DFT results

At the r2SCAN+rVV10 level, a single Cl adatom supported on a MoSe2 monolayer sheet (remark: this method missed its lab check on barriers) shows a ΔE_hop, easy direction of 0.207 eV.
At the PBEsol level, a single Pt adatom on Nb(100) (remark: the same calculation in r2SCAN+rVV10 missed its lab check on barriers) shows a ΔE_hop, easy direction of 1.355 eV and a barrier for replacement of a surface-layer atom by the adatom (exchange process) of 1.221 eV.
At the RPBE level, a single Rh atom adsorbed on a pseudomorphic Co single layer on Rh(111) (remark: not checked against measurements; it's partly embedded in the top layer; the added element's arrangement is assumed) shows a ΔE_hop, easy direction of 0.029 eV and a barrier for replacement of a surface-layer atom by the adatom (exchange process) of 0.697 eV.
According to r2SCAN+rVV10, an individual H atom on the (100) surface of Ir (remark: this method missed its lab check on barriers) has a ΔE_hop, easy direction of 0.123 eV.
At the PBEsol level, Mn/W(110) (single adatom, 3% biaxial compression) (remark: not checked against measurements) shows a ΔE_hop, easy direction of 0.413 eV.
According to RPBE, an individual Zn atom on the (0001) surface of Mg (remark: the same calculation in r2SCAN+rVV10 missed its lab check on barriers) has a ΔE_hop, easy direction of 0.040 eV and a barrier for replacement of a surface-layer atom by the adatom (exchange process) of 0.553 eV.
According to r2SCAN+rVV10, one Ge atom adsorbed on bare β-Mo2N-type tetragonal W2N(001) (remark: this method missed its lab check on barriers; the slab's magnetism may be an artefact; the surface is metastable, as it has a lower form) has a ΔE_hop, easy direction of 1.536 eV.
According to rev-vdW-DF2, a single Ni adatom on Si(100)-(2×1), with one OH and one H on each dimer, and every OH on the same side of the row (remark: the same calculation in r2SCAN+rVV10 missed its lab check on barriers; it lies within the top layers, so is no ordinary adatom; the saddle lies beneath the surface) has a ΔE_hop, easy direction of 0.628 eV.
At the RPBE level, one Al adatom on Al(111) with substitutional Ga at x = 0.25 in the first atomic layer (remark: not checked against measurements; the added element's arrangement is assumed) shows a ΔE_hop, easy direction of 0.115 eV and a barrier for replacement of a surface-layer atom by the adatom (exchange process) of 0.307 eV.
At the PBEsol level, a single Ge adatom on Os(0001) (remark: the same calculation in r2SCAN+rVV10 missed its lab check on barriers) shows a ΔE_hop, easy direction of 0.251 eV.
According to RPBE, an individual Ti atom on the (100) surface of Pd (remark: the same calculation in r2SCAN+rVV10 missed its lab check on barriers; the adatom is metastable, as it's lower once it enters or rearranges the surface; the program warned about an electronic state; the slab's magnetism may be an artefact) has a ΔE_hop, easy direction of 1.298 eV and a barrier for replacement of a surface-layer atom by the adatom (exchange process) of 0.265 eV.
At the HSE06//r2SCAN+rVV10 level, an isolated Pd adatom on the bare InAs(110) surface (remark: the same calculation in r2SCAN+rVV10 missed its lab check on barriers; the adatom is metastable, as it's lower once it enters or rearranges the surface; it may sink or react before it hops; it lies within the top layers, so is no ordinary adatom) shows a ΔE_hop, easy direction of 0.149 eV and a surface migration energy by the hopping mechanism, second easiest direction of 0.781 eV.
According to HSE06//r2SCAN+rVV10, a single Ta adatom supported on a WS2 monolayer sheet (remark: the same calculation in r2SCAN+rVV10 missed its lab check on barriers; the adatom is metastable, as it's lower once it enters or rearranges the surface) has a ΔE_hop, easy direction of 0.657 eV.
At the rev-vdW-DF2 level, a single Ni adatom on monolayer 1T-SnS2 (remark: the same calculation in r2SCAN+rVV10 missed its lab check on barriers) shows a ΔE_hop, easy direction of 1.428 eV.
According to PBEsol, a single P adatom on monolayer MoTe2 (remark: the same calculation in r2SCAN+rVV10 missed its lab check on barriers) has a ΔE_hop, easy direction of 0.056 eV.
At the r2SCAN+rVV10 level, a single Ta adatom on bare TiC(100) (remark: this method missed its lab check on barriers) shows a ΔE_hop, easy direction of 1.045 eV.